DFT results

## Y7In2Se3 [C2/m]
BLYP results
remark: doubtful: it includes the strain energy of another functional's geometry
ΔH_mix relative to In₃Se (R-3m) and Y₃Se (R-3m): -276.9 meV per atom